Simulation summary

| compound | space group | theory | result |
|---|---|---|---|
| As4 Ni2 Rh2 Zr3 | Pm, #6 | r2SCAN meta-GGA | C46 2.1 GPa |
| Cu2PdSiSe4 | I-42m | r2SCAN meta-GGA | C11 97.8 GPa; C12 73.2 GPa; C13 62.4 GPa; C33 85.9 GPa; C44 18.3 GPa; C66 28.7 GPa |
| Hg1 Mg3 Se4 | Pmn2₁, #31 | r2SCAN+rVV10 | C11 72.6 GPa; C12 42.9 GPa; C13 36.5 GPa; C22 72.4 GPa; C23 36.5 GPa; C33 81.7 GPa |
| B4 Ca2 Co5 | Fmmm, #69 | r2SCAN meta-GGA | C44 106 GPa; C55 117 GPa; C66 90.6 GPa |
| Mn1 Rh4 | I4/m, #87 | r2SCAN meta-GGA | C11 364 GPa; C12 146 GPa; C13 176 GPa; C33 340 GPa; C44 162 GPa; C66 132 GPa |
| Ac(OH)3 | P63/m | r2SCAN meta-GGA | C11 74.4 GPa; C12 33.7 GPa; C13 38.2 GPa; C33 130 GPa; C44 12.2 GPa |
| Ba2 Ge1 Zn1 | P2₁/m, #11 | r2SCAN meta-GGA | C11 30.3 GPa; C12 16.0 GPa; C13 14.7 GPa; C22 48.0 GPa; C23 21.5 GPa; C33 40.2 GPa |
| Al1 Bi2 Ti6 | P6̄2m, #189 | r2SCAN meta-GGA | C11 185 GPa; C12 81.4 GPa; C13 66.2 GPa; C33 157 GPa; C44 59.5 GPa |
| BaYMn2O6 | C2/m | r2SCAN+U | C44 93.6 GPa; C55 94.0 GPa; C66 113 GPa; C15 -7.2 GPa; C25 -12.5 GPa; C35 -1.0 GPa |
| La4 S22 Y11 | C2/m, #12 | r2SCAN meta-GGA | C46 -4.7 GPa |
| C₃H₁₀BaNO₉P₃ | P1̄, #2 | r2SCAN+rVV10 | C44 19.2 GPa; C55 14.9 GPa; C66 14.7 GPa; C14 4.9 GPa; C15 1.4 GPa; C16 -5.3 GPa |
| Ba1 Ni1 Si3 | Cmcm, #63 | r2SCAN meta-GGA | C44 78.7 GPa; C55 36.6 GPa; C66 68.8 GPa |
| Ir1 Ti1 Zn2 | Pmmn, #59 | r2SCAN meta-GGA | C44 79.7 GPa; C55 61.6 GPa; C66 67.8 GPa |
| Ba6 O12 Ru2 Zn1 | C2/m, #12 | r2SCAN meta-GGA | C44 41.4 GPa; C55 41.4 GPa; C66 48.1 GPa; C15 0.4 GPa; C25 0.0 GPa; C35 0.0 GPa |
| Fe3 Ni1 | P2/m, #10 | r2SCAN meta-GGA | C46 -33.7 GPa |
| Bi1 Ge1 Te3 | P2₁/m, #11 | r2SCAN+rVV10 | C11 52.3 GPa; C12 23.7 GPa; C13 24.1 GPa; C22 68.2 GPa; C23 19.7 GPa; C33 39.5 GPa |
| Co2 Sc3 Sn4 | C2/m, #12 | r2SCAN meta-GGA | C11 117 GPa; C12 71.9 GPa; C13 42.3 GPa; C22 157 GPa; C23 42.6 GPa; C33 158 GPa |
| Ag1 Bi2 Pd8 | Immm, #71 | r2SCAN meta-GGA | C11 166 GPa; C12 123 GPa; C13 120 GPa; C22 166 GPa; C23 127 GPa; C33 166 GPa |
| Al1 Mo1 O7 V1 | Pnma, #62 | r2SCAN meta-GGA | C44 39.4 GPa; C55 55.0 GPa; C66 30.3 GPa |
| C₆H₁₀N₃O₆PZn | P1̄, #2 | r2SCAN+rVV10 | C24 3.2 GPa; C25 -0.4 GPa; C26 -11.0 GPa; C34 2.5 GPa; C35 1.5 GPa; C36 0.2 GPa |
| F5 Ni1 Sc1 | C2/c, #15 | r2SCAN+U | C11 229 GPa; C12 43.9 GPa; C13 71.1 GPa; C22 196 GPa; C23 87.2 GPa; C33 156 GPa |
| RbHgF5 | C2/m | r2SCAN meta-GGA | C46 0.5 GPa |
| Cs2S2O8 | P21/c | r2SCAN meta-GGA | C46 -0.1 GPa |
| C2HAgN4O2 | P21/c | r2SCAN+rVV10 | C46 -3.1 GPa |
| B1 S4 Sb1 Sn1 | P2₁, #4 | r2SCAN+rVV10 | C11 34.0 GPa; C12 2.0 GPa; C13 9.8 GPa; C22 113 GPa; C23 0.7 GPa; C33 35.1 GPa |
| Mg3 O14 P4 Sr1 | P2₁/c, #14 | r2SCAN meta-GGA | C46 -5.5 GPa |
| C₁₃H₂₁ClO₄ | P1̄, #2 | r2SCAN+rVV10 | C11 13.6 GPa; C12 10.6 GPa; C13 10.5 GPa; C22 20.1 GPa; C23 6.4 GPa; C33 18.6 GPa |
| K2 O7 Sr1 Ta2 | I4/mmm, #139 | r2SCAN meta-GGA | C11 309 GPa; C12 55.5 GPa; C13 46.7 GPa; C33 145 GPa; C44 32.5 GPa; C66 81.3 GPa |
| Fe4 Mg3 O24 V6 | P1̄, #2 | r2SCAN+U | C44 45.7 GPa; C55 43.0 GPa; C66 43.8 GPa; C14 -7.7 GPa; C15 -14.4 GPa; C16 0.4 GPa |
| Mg8CuGa2 | C2/m | r2SCAN meta-GGA | C46 -1.0 GPa |
| Ni1 Pd1 Si2 | P2₁/m, #11 | r2SCAN meta-GGA | C46 -14.9 GPa |
| Ru2 Sb2 Sr1 | I4/mmm, #139 | r2SCAN meta-GGA | C11 174 GPa; C12 69.1 GPa; C13 53.5 GPa; C33 108 GPa; C44 41.0 GPa; C66 68.9 GPa |